DFT results

We ran DFT-PBEsol on FePdSb4 (space group P21/c) and found that its V/N is 21.2 Å3/atom.